## CsRbHfF4Br2 (Cm), superlattice, 1/1 stacking
r2SCAN results
avg. distance from Cs to its 4 NNs: 3.053 Å
avg. distance from Rb to its 4 NNs: 2.893 Å